We ran r2SCAN+rVV10 on the reaction O-H* + O-As(NMe2)2* → (O)2As(NMe2)* + HNMe2 (later ligand exchange; following O-H* + As(NMe2)3 → O-As(NMe2)2* + HNMe2; the grafted As is bonded to one O of the surface) on amorphous SiO2 with 4.1 × 10¹⁴ OH groups/cm² (1.45 nm² cell) (remark: one patch of a glass that a learned potential made; the saddle covers only part of the step) and found that its ZPE correction to Ea is 0.04 eV. We ran r2SCAN+rVV10 on the etch step *Ga + *OH + HI(g) → *Ga-I + H2O(g) (HI turning OH into H2O) on hydroxylated beta-phase Ga2O3(010) carrying 5.8 on-top OH and 5.8 bridging OH per nm² (1.37 nm² cell) (remark: the saddle covers only a later part of the step) and found that its zero-point correction to the activation barrier (from the start of the path) is 0.00 eV and its zero-point correction to the barrier measured from the separated reactants is 0.15 eV. We ran r2SCAN+rVV10 on the reaction NH3(g) + H* → NH2* + H2(g) (exchange with a surface group; the two bonds swap partners) at a surface Si atom on H-terminated 3C-SiC(001)-(2×1) (1.52 nm² cell) and found that its difference in zero-point energy between the transition state and the adsorbed state is -0.04 eV, its difference in zero-point energy between the transition state and the separated reactants is 0.02 eV, its zero-point correction to E_ads before reaction is 0.06 eV and its ZPE correction to the reaction energy, separated reactants → separated products is -0.19 eV. When the reaction H* + H* → H2(g) (recombinative desorption) at two bonded surface atoms (Ga-H and N-H) on otherwise adsorbate-free GaAs(110) surface (1.35 nm² cell) is calculated with r2SCAN+rVV10, the ΔE_ZPE of activation is -0.15 eV and the ΔZPE of reaction (to separated products) is -0.23 eV. We ran r2SCAN+rVV10 on the etch step (*Ge)GeH2F + H(g) → *Ge• + GeH3F(g) (H• breaking the last Ge-Ge back bond) on Ge(111) whose top-layer Ge atoms each carry one H (1.25 nm² cell) and found that its ZPVE correction to the activation barrier from the adsorbed state is 0.03 eV, its ΔZPE‡ (separated reactants → TS) is 0.04 eV, its ΔZPE of adsorption before reaction is 0.01 eV and its ZPE correction to the reaction energy (separated reactants → separated products) is 0.19 eV. When the etch step (*N)2(*NH)SiCl + HF(g) + HF(g) → (*N)2SiClF + *NH2 + HF(g) (HF breaking the Si-N back bond (to *NH), with a second HF as the proton's relay) on β-Si3N4(0001) with 6.0 Cl and 6.0 NH per nm² (1.50 nm² cell) is calculated with r2SCAN+rVV10, the change in zero-point energy from the adsorbed reactant to the transition state is 0.05 eV, the zero-point correction to the barrier measured from the separated reactants is 0.17 eV and the ZPE correction to the coadsorption energy of both molecules before reaction is 0.12 eV. We ran r2SCAN+rVV10 on the reaction In(CH3)2* → InCH3* + CH3* (decomposition of an adsorbed fragment; the group's CH3 moves to a surface Ga atom that is three or more bonds from its site, and its In atom bonds to a surface Ga atom that is three or more bonds from its site) at two bonded surface atoms (Ga-CH3 and P-In(CH3)2) on otherwise clean GaP(110) (1.25 nm² cell) and found that its ΔE_ZPE of activation is 0.00 eV and its ZPE(final state) − ZPE(initial state) is 0.01 eV. We ran r2SCAN+rVV10 on the reaction O-H* + InMe3 → O-InMe2* + CH4 (first ligand exchange) on amorphous HfO2 with 6.7 × 10¹⁴ OH groups/cm² (1.19 nm² cell) (remark: one patch of a glass that a learned potential made) and found that its ZPE(TS) − ZPE(adsorbed reactants) is -0.11 eV, its zero-point vibrational energy (ZPVE) correction to the transition state energy with respect to the isolated reactants is -0.07 eV, its zero-point correction to the adsorption energy of the unreacted molecule is 0.04 eV and its ZPE correction to the reaction energy from separated reactants to separated products is 0.02 eV. We ran r2SCAN+rVV10 on the reaction O-H* + O-ZnCl* → (O)2Zn* + HCl (later ligand exchange; following O-H* + ZnCl2 → O-ZnCl* + HCl; the grafted Zn is bonded to one O and one OH of the surface) on hydroxylated wurtzite ZnO(0001), with 5.6 bridging OH per nm² (1.08 nm² cell) (remark: the polar slab has an unscreened field; the saddle may be that of another motion) and found that its ZPE correction to Ea is -0.11 eV. We ran r2SCAN+rVV10 on the ligand transfer F* + AlCl(CH3)2 → Cl* + AlF(CH3)2, which hands Cl to a top Sn atom (originally bonded to 6 F) on SnF4(001) (1.65 nm² cell) and found that its ZPVE correction to the activation barrier from the adsorbed state is -0.01 eV, its ΔZPE‡ (separated reactants → TS) is 0.06 eV, its ΔZPE of adsorption before reaction is 0.07 eV and its ZPE correction to the reaction energy (separated reactants → separated products) is 0.00 eV. We ran r2SCAN+rVV10 on the etch step I2(g) → I (on a further Si) + I (on a further Si), with the surface's Si-Si parted, and Si-H formed (the first reaction of I2 near the Si-Si back bond of (*Si)3SiI) on slab of Si(111) whose top-layer atoms are each capped with one H (1.15 nm² cell) and found that its change in zero-point energy from the adsorbed reactant to the transition state is -0.05 eV, its zero-point correction to the barrier measured from the separated reactants is -0.04 eV, its ΔZPE for reactant adsorption is 0.01 eV and its zero-point vibrational energy (ZPVE) contribution to the reaction energy from isolated reactants to product is 0.00 eV. We ran r2SCAN+rVV10 on the reaction O-H* + SiH2I2 → O-SiH2I* + HI (first ligand exchange) on amorphous InGaZnO4 with 6.9 × 10¹⁴ OH groups/cm² (1.16 nm² cell) (remark: one patch of a glass that a learned potential made; the saddle covers only part of the step) and found that its zero-point correction to the activation barrier (from an intermediate) is -0.12 eV and its zero-point vibrational energy (ZPVE) correction to the transition state energy with respect to the isolated reactants is 0.02 eV. We ran r2SCAN+rVV10 on the ligand transfer O* + CCl4 → O-CCl3* + Cl*, which hands Cl to a top W atom (originally bonded to 5 O) on bare monoclinic WO3(001) (1.08 nm² cell) (remark: the saddle may be that of another motion) and found that its ZPVE correction to the activation barrier from the adsorbed state is 0.00 eV and its ΔZPE‡ (separated reactants → TS) is 0.02 eV. When the etch step (*GeH)(*Si)2Si(OH) + HCl(g) → (*GeH)(*Si)2SiCl + H2O(g) (HCl replacing OH) on Si0.5Ge0.5(100), with OH on each dimer's Si and H on its Ge, on alternate sides of the row (at the Si that starts bonded to O at 1.66, Si at 2.35, Si at 2.36 and Ge at 2.47 Å, whose 1.66 Å bond breaks, 1.22 nm² cell) is calculated with r2SCAN+rVV10 (remark: one random arrangement of the alloy), the change in zero-point energy from the adsorbed reactant to the transition state is 0.08 eV, the zero-point correction to the barrier measured from the separated reactants is 0.14 eV, the ΔZPE for reactant adsorption is 0.06 eV and the ZPE correction to the reaction energy (separated reactants → separated products) is 0.06 eV. When the reaction H2O(g) → OH* + H* (dissociative adsorption; OH goes to the Ga atom and H to the As atom) at two bonded surface atoms (bare Ga and bare As) on adsorbate-free GaAs(111)A in its (2×2) phase (1.66 nm² cell) is calculated with r2SCAN+rVV10, the difference in zero-point energy between the transition state and the adsorbed state is -0.16 eV, the difference in zero-point energy between the transition state and the separated reactants is -0.08 eV, the zero-point correction to E_ads before reaction is 0.08 eV and the zero-point correction to ΔE_rxn, from the separated reactants to the product is -0.03 eV. We ran r2SCAN+rVV10 on the reaction N-H* + SiMe3(NMe2) → N-SiMe3* + HNMe2 (first ligand exchange) on θ-TaN(0001), with a full layer of NH in the places of the next N (0.89 nm² cell) (remark: its electronic state is in doubt) and found that its difference in zero-point energy between the transition state and the adsorbed state is 0.00 eV, its difference in zero-point energy between the transition state and the separated reactants is 0.01 eV, its zero-point correction to E_ads before reaction is 0.01 eV and its ZPE correction to the reaction energy, separated reactants → separated products is 0.04 eV.